Calculated properties

1. Fm-3m Na<sub>2</sub>Te(110) grown on F-43m BN(110): r²SCAN+rVV10 ideal work of separation (W<sub>sep</sub>) 0.553 J/m2, shortest interatomic distance across the interface 2.45 angstrom, interface dipole barrier -1.14 eV